HSE06 gives InGeTe3 [P-31m] a computed least direct gap of 1.30 eV and a computed band gap with spin-orbit coupling of 0.78 eV.
r2SCAN predicts that ilmenite (TiFeO<sub>3</sub>) has a formation energy of -2.5 eV/atom. Measurements on it find a formation enthalpy of -1231.3 kJ/mol (ilmenite, 298 K).
r2SCAN+rVV10 gives Y5AuTe4 [I4/m] a bulk modulus of 62 GPa.
r2SCAN, with HSE06's ε∞ gives orthorhombic AlGdO<sub>3</sub> a static dielectric constant of 19. Experimentally, it has a static permittivity of 18.4 (ceramic, at 10 GHz).